{"compound": "H_i in a-Sn-Zn-O (Sn:Zn = 1:2)", "system": "site average", "method": "HSE06 (relaxed in HSE06)", "remark": "a learned potential made the glass; not checked against measurements; some of its traps are shallow in r2SCAN, and may ionise in a larger cell", "formation energy difference ΔE_f (OH adjacent to two trapped electrons − hydride, q = -1) [eV]": -0.70}